Simulation summary

wurtzite AlN doped with 8.33% Fe on the cation sites, stress-free, Al44Fe4N48 SQS supercell, one configuration, monodomain; DFT-r2SCAN (remark: not checked against measurements); e33 piezoelectric coefficient: 1.40 C/m²; e31 piezoelectric coefficient: -0.55 C/m²; e15 piezoelectric coefficient: -0.27 C/m²; effective piezoelectric stress coefficient e31,f of a clamped film: -0.97 C/m²
magnesium-doped HfO2 in the polar Pca2_1 phase, Mg on 6.25% of cation sites with compensating V_O on 3.12% of O sites, Hf30Mg2O62 SQS (one configuration), (111) film, in-plane strain -2% biaxial, single domain, long axis labelled 1, polarization axis labelled 3 with its sense taken from the fluorite parent; DFT-PBEsol (remark: not checked against measurements); e33 piezoelectric coefficient: -1.19 C/m²; e31 piezoelectric coefficient: -0.65 C/m²; e32 piezoelectric coefficient: -1.15 C/m²; e15 piezoelectric coefficient: -0.01 C/m²; e24 piezoelectric coefficient: 0.71 C/m²
polar Pca2₁ phase of HfO2 with 3.12 cat.% Mg and 3.12 cat.% W, mechanically free, single Hf30MgWO64 SQS, monodomain, long axis as 1, polarization as 3, sign of P taken from the fluorite reference; DFT (LDA) (remark: not checked against measurements); e33 piezoelectric coefficient: -1.46 C/m²; e31 piezoelectric coefficient: -1.47 C/m²; e32 piezoelectric coefficient: -1.36 C/m²; e15 piezoelectric coefficient: -0.19 C/m²; e24 piezoelectric coefficient: 0.70 C/m²
polar Pca2₁ phase of HfO2 with 6.25 cat.% Y and 6.25 cat.% V, mechanically free, single Hf28Y2V2O64 SQS, monodomain, long axis as 1, polarization as 3, sign of P taken from the fluorite reference; DFT-HSE06 (remark: not checked against measurements; functionals disagree widely); e33 piezoelectric coefficient: -1.82 C/m²
polar Pca2₁ phase of ZrO2 with 6.25 cat.% Ca and 6.25 cat.% Mo, mechanically free, single Zr28Ca2Mo2O64 SQS, monodomain, long axis as 1, polarization as 3, sign of P taken from the fluorite reference; DFT (LDA) (remark: not checked against measurements); e33 piezoelectric coefficient: -1.97 C/m²; e31 piezoelectric coefficient: -1.58 C/m²; e32 piezoelectric coefficient: -1.83 C/m²; e15 piezoelectric coefficient: -0.18 C/m²; e24 piezoelectric coefficient: 0.87 C/m²
polar Pca2₁ phase of HfO2 with 3.12 cat.% Mg and 6.25 cat.% Ta, mechanically free, single Hf29Ta2MgO64 SQS, monodomain, long axis as 1, polarization as 3, sign of P taken from the fluorite reference; DFT-r2SCAN (remark: not checked against measurements); e33 piezoelectric coefficient: -1.31 C/m²; e31 piezoelectric coefficient: -2.04 C/m²; e32 piezoelectric coefficient: -1.49 C/m²; e15 piezoelectric coefficient: -0.33 C/m²; e24 piezoelectric coefficient: 0.62 C/m²
polar Pca2₁ phase of HfO2 with 3.12 cat.% Ba and 6.25 cat.% Ta, mechanically free, single Hf29Ta2BaO64 SQS, monodomain, long axis as 1, polarization as 3, sign of P taken from the fluorite reference; DFT-HSE06 (remark: not checked against measurements); e33 piezoelectric coefficient: -1.40 C/m²; e31 piezoelectric coefficient: -2.27 C/m²; e32 piezoelectric coefficient: -1.48 C/m²; e15 piezoelectric coefficient: -0.30 C/m²; e24 piezoelectric coefficient: 0.63 C/m²
polar Pca2₁ phase of HfO2 with 6.25 cat.% Sc and 6.25 cat.% V, mechanically free, single Hf28Sc2V2O64 SQS, monodomain, long axis as 1, polarization as 3, sign of P taken from the fluorite reference; DFT-r2SCAN (remark: not checked against measurements); e33 piezoelectric coefficient: -1.94 C/m²; e31 piezoelectric coefficient: -3.14 C/m²; e32 piezoelectric coefficient: -2.09 C/m²; e15 piezoelectric coefficient: -0.65 C/m²; e24 piezoelectric coefficient: 0.45 C/m²
wurtzite GaN with Mg on 16.7% of the cation sites and Ti on 16.7% of the cation sites, (0001) film at +2% biaxial strain, one quasi-random Ga32Mg8Ti8N48 cell, single domain; DFT-PBEsol (remark: not checked against measurements); e33 piezoelectric coefficient: 1.63 C/m²; e31 piezoelectric coefficient: -0.28 C/m²; e15 piezoelectric coefficient: -0.13 C/m²; effective piezoelectric stress coefficient e31,f of a clamped film: -0.98 C/m²
polar orthorhombic (Pca21) ZrO2 with Al on 12.5% of the cation sites and compensating vacancies on 3.12% of the O sites, with the dopants clustered on neighbouring sites, stress-free, Zr28Al4O62 cell, single domain, axis 1 the long one and 3 along the polarization as counted from fluorite; r2SCAN+rVV10 (remark: not checked against measurements); e33 piezoelectric coefficient: -2.67 C/m²; e31 piezoelectric coefficient: -1.97 C/m²; e32 piezoelectric coefficient: -2.91 C/m²; e15 piezoelectric coefficient: -0.16 C/m²; e24 piezoelectric coefficient: 0.54 C/m²
barium-doped HfO2 in the polar Pca2_1 phase, Ba on 6.25% of cation sites with compensating V_O on 3.12% of O sites, Hf30Ba2O62 SQS (one configuration), (111) film, in-plane strain -2% biaxial, single domain, long axis labelled 1, polarization axis labelled 3 with its sense taken from the fluorite parent; DFT (LDA) (remark: not checked against measurements); e33 piezoelectric coefficient: -2.30 C/m²; e31 piezoelectric coefficient: -1.20 C/m²; e32 piezoelectric coefficient: -2.01 C/m²; e15 piezoelectric coefficient: -0.21 C/m²; e24 piezoelectric coefficient: 0.52 C/m²
Mg-substituted polar orthorhombic ZrO2 with Mg on 3.12% of cation sites, having compensating vacancies on 1.56% and uncompensated vacancies on 1.56% of its O sites, mechanically free, single Zr31MgO62 SQS, monodomain, long axis as 1, polarization as 3, sign of P taken from the fluorite reference; DFT-PBEsol (remark: not checked against measurements); e33 piezoelectric coefficient: -1.56 C/m²; e31 piezoelectric coefficient: -1.21 C/m²; e32 piezoelectric coefficient: -1.61 C/m²; e15 piezoelectric coefficient: -0.19 C/m²; e24 piezoelectric coefficient: 0.80 C/m²
Sr/Ti co-substituted wurtzite GaN with cation-site fractions of 25% Sr and 25% Ti, stress-free, Ga24Sr12Ti12N48 SQS supercell, one configuration, monodomain; r2SCAN+rVV10 (remark: not checked against measurements); e33 piezoelectric coefficient: 1.17 C/m²; e31 piezoelectric coefficient: -0.34 C/m²; e15 piezoelectric coefficient: -0.27 C/m²; effective piezoelectric stress coefficient e31,f of a clamped film: -0.91 C/m²
polar orthorhombic (Pca21) HfO2 with Ho on 12.5% of the cation sites and compensating vacancies on 3.12% of the O sites, stress-free, one quasi-random Hf28Ho4O62 cell, single domain, axis 1 the long one and 3 along the polarization as counted from fluorite; DFT (LDA) (remark: not checked against measurements); e33 piezoelectric coefficient: -0.80 C/m²; e31 piezoelectric coefficient: 0.27 C/m²; e32 piezoelectric coefficient: -0.98 C/m²; e15 piezoelectric coefficient: 0.33 C/m²; e24 piezoelectric coefficient: 0.79 C/m²
tin-doped ZrO2 in the polar Pca2_1 phase, Sn on 6.25% of cation sites, Zr30Sn2O64 SQS (one configuration), (111) film, in-plane strain +2% biaxial, single domain, long axis labelled 1, polarization axis labelled 3 with its sense taken from the fluorite parent; DFT-r2SCAN (remark: not checked against measurements); e33 piezoelectric coefficient: -2.01 C/m²; e31 piezoelectric coefficient: -3.65 C/m²; e32 piezoelectric coefficient: -2.45 C/m²; e15 piezoelectric coefficient: -0.55 C/m²; e24 piezoelectric coefficient: 0.65 C/m²
Gd,Si-codoped polar orthorhombic (Pca2_1) Hf0.5Zr0.5O2 with Gd on 6.25% and Si on 3.12% of the cation sites and compensating vacancies on 1.56% of the O sites, mechanically free, single Zr15Hf14Gd2SiO63 SQS, monodomain, long axis as 1, polarization as 3, sign of P taken from the fluorite reference; DFT-r2SCAN (remark: not checked against measurements); e33 piezoelectric coefficient: -0.63 C/m²; e31 piezoelectric coefficient: -1.01 C/m²; e32 piezoelectric coefficient: -0.99 C/m²; e15 piezoelectric coefficient: -0.01 C/m²; e24 piezoelectric coefficient: 0.77 C/m²
Ca/Ge co-substituted wurtzite GaN with cation-site fractions of 4.17% Ca and 4.17% Ge, stress-free, Ga44Ca2Ge2N48 SQS supercell, one configuration, monodomain; DFT-PBEsol (remark: not checked against measurements); e33 piezoelectric coefficient: 0.78 C/m²; e31 piezoelectric coefficient: -0.42 C/m²; e15 piezoelectric coefficient: -0.31 C/m²; effective piezoelectric stress coefficient e31,f of a clamped film: -0.63 C/m²
wurtzite BeO with Zn on 25% of the cation sites, stress-free, one quasi-random Be36Zn12O48 cell, single domain; DFT (LDA) (remark: not checked against measurements); e33 piezoelectric coefficient: 0.71 C/m²; e31 piezoelectric coefficient: -0.40 C/m²; e15 piezoelectric coefficient: -0.24 C/m²; effective piezoelectric stress coefficient e31,f of a clamped film: -0.61 C/m²
Zn/Ge co-substituted wurtzite GaN with cation-site fractions of 12.5% Zn and 12.5% Ge, stress-free, Ga36Zn6Ge6N48 SQS supercell, one configuration, monodomain; r2SCAN+rVV10 (remark: not checked against measurements); e33 piezoelectric coefficient: 0.73 C/m²; e31 piezoelectric coefficient: -0.43 C/m²; e15 piezoelectric coefficient: -0.30 C/m²; effective piezoelectric stress coefficient e31,f of a clamped film: -0.61 C/m²
wurtzite ZnO doped with 8.33% Cd on the cation sites, (0001) monodomain film, in-plane biaxial strain -2%, a single quasi-random Zn44Cd4O48 configuration; r2SCAN+rVV10 (remark: not checked against measurements); e33 piezoelectric coefficient: 1.12 C/m²; e31 piezoelectric coefficient: -0.81 C/m²; e15 piezoelectric coefficient: -0.63 C/m²; effective piezoelectric stress coefficient e31,f of a clamped film: -1.38 C/m²
polar orthorhombic (Pca21) HfO2 with Al on 6.25% of the cation sites, Gd on 6.25% of the cation sites and compensating vacancies on 3.12% of the O sites, stress-free, one quasi-random Hf28Al2Gd2O62 cell, single domain, axis 1 the long one and 3 along the polarization as counted from fluorite; DFT-PBEsol (remark: not checked against measurements; the polar phase is strongly distorted; functionals disagree widely); e33 piezoelectric coefficient: -0.71 C/m²
polar Pca2₁ phase of ZrO2 with 3.12 cat.% Al and 3.12 cat.% V, mechanically free, single Zr30AlVO64 SQS, monodomain, long axis as 1, polarization as 3, sign of P taken from the fluorite reference; DFT-PBEsol (remark: not checked against measurements); e33 piezoelectric coefficient: -1.72 C/m²; e31 piezoelectric coefficient: -2.36 C/m²; e32 piezoelectric coefficient: -2.03 C/m²; e15 piezoelectric coefficient: -0.46 C/m²; e24 piezoelectric coefficient: 1.01 C/m²
polar Pca2₁ phase of HfO2 with 6.25 cat.% La and 3.12 cat.% W, mechanically free, single Hf29La2WO64 SQS, monodomain, long axis as 1, polarization as 3, sign of P taken from the fluorite reference; DFT-HSE06 (remark: not checked against measurements); e33 piezoelectric coefficient: -1.61 C/m²; e31 piezoelectric coefficient: -2.71 C/m²; e32 piezoelectric coefficient: -1.67 C/m²; e15 piezoelectric coefficient: -0.42 C/m²; e24 piezoelectric coefficient: 0.43 C/m²
wurtzite ZnO with Na on 8.33% of the cation sites and compensating vacancies on 4.17% of the O sites, stress-free, one quasi-random Zn44Na4O46 cell, single domain; DFT-r2SCAN (remark: not checked against measurements); e33 piezoelectric coefficient: 1.14 C/m²; e31 piezoelectric coefficient: -0.54 C/m²; e15 piezoelectric coefficient: -0.45 C/m²; effective piezoelectric stress coefficient e31,f of a clamped film: -1.11 C/m²